CsLaO2 [No. 166] by HSE06 => calculated band gap 3.98 eV